Simulation summary

Rb2PaNpO6 (P4/mmm) by r²SCAN → formation energy per atom -3.1 eV/atom
Ni3CdFr4F12 (R-3m) by r2SCAN+U → VB1–VB2 splitting in the spin channel of the VBM 0.00 eV
MnPdPt2 (I4/mmm) by r²SCAN → CIELAB lightness L* 85, a* value 0.00, b* (CIELAB color) 1, C*_ab 1
LaBaF6 (P-1) by r²SCAN → opposite-spin valence band edge below the VBM 0.05 eV, energy of the other spin channel's band edge above the conduction band minimum 5.81 eV
Ga7ZnAg4 (P-3m1) by r²SCAN → ħω_p 7.35 eV, v_F,rms 11.0 ×10⁵ m/s, λ × ρ_0 10.5 ×10⁻¹⁶ Ω m², min. plasma freq. 5.56 eV, maximum Drude plasma frequency 8.10 eV, ρ_0λ along the best axis 8.85 ×10⁻¹⁶ Ω m²
MoV2CrO6 (R3) by r2SCAN+U → formation energy per atom -2.3 eV/atom
MoSnO2 (P2/c) by r2SCAN+U (remark: metallic, and in good metals electrons carry most of the heat) → Pugh's ratio B/G 3.13, longitudinal speed of sound 5.14 km/s, shear sound velocity 2.43 km/s, mean sound speed 2.74 km/s, Debye characteristic temperature 329 K, κ_L,min 0.91 W/m-K
In2Ca5 (R-3m) by r²SCAN → indium 5s occupation number per atom 1.6, occupied In 5s band center relative to the Fermi level -5.03 eV, indium 5p occupation number per atom 4.1, occupied In 5p band center relative to the Fermi level -0.87 eV
ZrCr2Li3S6 (C2/m) by r²SCAN → formation energy per atom -1.4 eV/atom
InTl2Rb3Cl6 (C2/m) by r2SCAN+rVV10 → m*_h,b 4.3 m0, hole eff. mass (c direction) 6.5 m0
Ni3Pt2Cu (C2/m) by r²SCAN → ⟨V_Bader⟩(Ni) 10.5 Å³, ⟨V_Bader⟩(Pt) 16.7 Å³, ⟨V_Bader⟩(Cu) 10.1 Å³
CaZrGeO5 (P-1) by r2SCAN shifted to the HSE06 gap → E_onset (direct absorption, α = 1/μm) 5.89 eV, calculated absorption threshold measured from the band-gap energy 0.22 eV, E_onset (direct absorption, α = 10/μm) 6.54 eV, absorption coefficient at 589 nm from direct transitions 0.00 per μm, theoretical maximum power conversion efficiency of a 0.5 μm thick solar cell from direct absorption 0.0 %
PaRb2F6 (P4_2/mnm) by HSE → calculated band gap 2.9 eV
In2AuPd5 (Pbam) by r²SCAN → atomic volume 16 Å³ per atom
LaCuZn11 (C2/m) by r²SCAN → calculated band gap 0.0 eV
BiY4Te2Se (P2/m) by r2SCAN+rVV10 → C11 117 GPa, C12 36.4 GPa, C13 53.3 GPa, C22 115 GPa, C23 54.8 GPa, C33 95.1 GPa
Pd9Nb2Y (I4/mmm) by r²SCAN → absorption cross section per particle volume (C_abs/V) for a small sphere immersed in water, 400 to 700 nm 8.6 μm²/μm³, absorption cross section per particle volume (C_abs/V) for a small sphere immersed in water, 700 to 1350 nm 3.5 μm²/μm³
HfTl2Cl4F2 (C2/m) by r2SCAN+rVV10 → atomic volume 24 Å³ per atom
magnesium nitrate (P-3m1) by r2SCAN + spin-orbit coupling → VB spin splitting 0.00 meV, k-linear spin-splitting coefficient of the valence band 0.00 eV Å, energy separation of the spin-split conduction bands 0.00 meV, spin-splitting parameter α of the conduction band 0.00 eV Å
FeCeLi2H8 (P2/m) by r²SCAN → imaginary part of the interband dielectric function at 0.5 eV 2.5, imaginary part of the interband dielectric function at 0.75 eV 0.65, imaginary part of the interband dielectric function at 1 eV 0.50, imaginary part of the interband dielectric function at 1.25 eV 0.63, imaginary part of the interband dielectric function at 1.5 eV 0.53, imaginary part of the interband dielectric function at 2 eV 2.0
CdCeNa2Se4 (P2/m) by r2SCAN + spin-orbit coupling → VB spin splitting 0.00 meV, k-linear spin-splitting coefficient of the valence band 0.00 eV Å, energy separation of the spin-split conduction bands 0.00 meV, spin-splitting parameter α of the conduction band 0.00 eV Å
GaICl (C2/m) by HSE → calculated minimum direct band gap 3.07 eV, calculated band gap in the presence of spin-orbit coupling 2.99 eV, calculated lowest direct energy gap with spin–orbit effects 2.99 eV
NbFeLi4O6 (C2) by r2SCAN+U → formation energy per atom -2.4 eV/atom
CrCuSr2O3S (P4/nmm) by r²SCAN → energy above the hull (EAH) 25 meV per atom, cohesive energy 5.10 eV/atom, mass per unit volume 5.27 g cm⁻³